Task: estimate the r2SCAN meta-GGA result for the (11-21) surface of LaMg3Ga2 (space group P6/mmm).
Answer: surface energy γ 0.8 J/m^2